We ran r2SCAN+rVV10 on Ir(111) with one in four surface atoms substituted by Mo (remark: the added element's arrangement is assumed) and found that its d-band center of surface-layer Ir relative to the Fermi level is -2.29 eV and its d-band center of surface-layer Mo relative to the Fermi level is -0.63 eV.